Within r2SCAN meta-GGA, an O atom (bonded to 1 In, 1 Ga and 1 Zn; 3.40 Å from the defect) at an O vacancy holding one H (charge -1; as H on metal; the missing O was bonded to 2 In, 1 Ga and 1 Zn; nearest metals Zn at 1.6 Å, In at 2.0 Å, In at 2.7 Å, Ga at 3.3 Å and Zn at 3.4 Å) in InGaZnO4 in a low-density amorphous state at 5.53 g/cm³ (remark: not checked against measurements; a learned potential made the glass; metals trap two of the electrons, and in HSE06 such forms are almost never as stable as charge +1; includes a lasting rearrangement of the glass; without the cell's charged background, about 0.2 eV higher per unit of positive charge; with the core hole its sign may differ) is found to have a ΔEB(O 1s, initial state) with respect to the pristine-film O average of -0.15 eV and an initial-state O 1s core-level shift (CLS) from the same atom's binding energy in the pristine structure of 0.10 eV. Within r2SCAN+rVV10//rev-vdW-DF2, COOH adsorbed on Ir(111) precovered with 1.9 (MeCp) per nm² (1.61 nm² cell) (remark: the same calculation in rev-vdW-DF2 missed its lab check on clean surfaces) is found to have a formation energy relative to H2O(g), CH4(g) and H2(g) of 0.99 eV. Within transition-state theory on ωB97M-V//r2SCAN+rVV10, Ge2H6 adsorbed on H/Si(100)-(2×1) at one H per dimer atom (1.18 nm² cell, gas at 10 Pa) (remark: not checked against measurements) is found to have a log10(equilibrium coverage) of the molecularly adsorbed species at 250 °C, as a fraction of sites and with reactions neglected of -7.8. Within PBE0-D3(BJ)//ωB97X-D3(BJ), the gas-phase dissociative ionization e⁻ + SnMe3(OSiH3) → SnMe3 + SiH3O⁺ (rearranged) + 2 e⁻ (remark: not checked against measurements) is found to have a thermodynamic threshold energy at 0 K of 10.50 eV.